First-principles data

CuGa2MnRu4 (space group P4/mmm) was studied in DFT-LDA, where its volume equals 13 Å³/atom.
Within rev-vdW-DF2, Ge2I6Mg (space group C2/m) is found to have a volume of 35 Å³/atom.
NiP2Si (space group P-4m2) (-1% biaxial strain in the (001) plane) was studied in GAM, where its volume equals 17 Å³/atom.
Ru3ZnSn2 (space group P4/mmm) (at 9 GPa) was studied in SOGGA11, where its volume equals 15 Å³/atom.